Computed values

BaVF<sub>7</sub> (Pa-3), Li in an interstitial position
functional: r2SCAN
E<sub>bind</sub> (single Li interstitial): 3.80 eV
insertion voltage V<sub>ins</sub> (one Li atom added): 3.80 V
relaxation volume Ω<sub>rel</sub> of an interstitial lithium atom: 24.9 Å^3
Li-induced change in net cell magnetic moment (one atom added): 1 Bohr magnetons